Ag7CuI8 (space group F-43m, cubic), element: Ag by r²SCAN+rVV10, harmonic → 1D u_rms(Ag) at 298 K (r2SCAN+rVV10) 0.287 angstrom